bulk AlB2-type ZrB2, stress-free
functional: r2SCAN+rVV10
remark: not checked against measurements
lattice constant a: 3.165 Å
lattice constant c: 3.546 Å